Computed values

Compound  Case  Functional  Remark  ¹¹⁵In nuclear quadrupole coupling constant [MHz]  net spin within the atom's Voronoi cell [electrons]
cubic In2O3  Hf–Zn defect pair (Hf_In–Zn_In), charge +1, spin 1/2, on the In site with 6 O at a mean 2.19 Å and the In site with 6 O at a mean 2.19 Å, about C1 symmetry, nucleus: In with 6 O at 2.16 to 2.24 Å, 2.24 Å from the atom with the most spin  r2SCAN on HSE06 geometries  a lower, rearranged state exists  144  -0.003